HfS6TaZr in P312, neutral Zr interstitial, 27-atom simulation cell / rVV10 / density of states within about 0.4 eV of the Fermi level: 0.438 states/eV per atom
Ni2O6PbPt in R3, Al substituting for Pb, sublattice concentration 1/4 / DFT (PBEsol) / lattice constant a: 5.166 Å / lattice constant c: 13.79 Å / mean distance from the doped site to its 6 nearest neighbours: 2.006 Å / change in volume per atom: -3.419 %
AlAuS2 in C2/c, Hg substituting for Al, with 25% mercury / HSE06 hybrid DFT / theoretical widest gap near the Fermi level: 1.157 eV / theoretical gap between filled and empty levels: 0.000 eV
O3VY in Pnma, Br substituting for O (4-fold site), sublattice concentration 1/24 / r2SCAN meta-GGA / net spin moment of the cell: 17 μB / largest spin moment on one atom: 1.762 μB
In4Sn5 in I4/mmm, Pb substituting for Sn (next to 8 In and 4 Sn), sublattice concentration 1/15 / vdW-DF2 (remark: doubtful) / density of states within about 0.4 eV of the Fermi level: 0.466 states/eV per atom
Br6CrMgRb in P312, (11-20)-oriented surface, 10.0 Å thick film / r2SCAN+rVV10 / largest spin moment on one atom: 2.955 μB
InSr3Zn in Cmcm, (001)-oriented surface, 8.5 Å thick film / PET-OMat-S (machine-learned potential) / surface energy: 0.40 J/m2
BaF8Mo2 in Immm, neutral interstitial Cu atom, 33-atom supercell, referenced to the pure elements / mBEEF (remark: not the ground state; doubtful: it includes the strain energy of another functional's geometry) / formation energy: 3.33 eV
FeGa3Sc3Sn2 in P-62m / r2SCAN meta-GGA / lattice constant a: 6.993 Å / lattice constant c: 4.070 Å
Mo4Nb5Ru in P4/mmm, (110)-oriented surface, 4.5 Å thick film / HSE06 hybrid DFT / work function: 4.46 eV
AuCuSnBi in P3m1, (11-20) surface, 8.7 Å film / r2SCAN meta-GGA / surface energy: 0.62 J/m2
InGaSb2 in Pmc21, (110) surface, 11.6 Å film / HSE06 hybrid DFT / theoretical band gap: 1.10 eV [expt.: bulk Ga0.5In0.5Sb (alloy, F-43m): band gap = 0.34 eV]